crystal; space group; system; method; result
CuAuLi₈; #88; -; r2SCAN meta-GGA; "N(E) within ~0.4 eV of EF 0.342 states/eV per atom; excess enthalpy over a mechanical mixture of I4/m AuLi₄ and I4/m CuLi₄ 0.616 meV per atom"
Sn₅Ge₃Si₄; #6; neutral missing tin atom (site 2 of 5), 24-site supercell; r2SCAN+rVV10; N(E) within ~0.4 eV of EF 0.233 states/eV per atom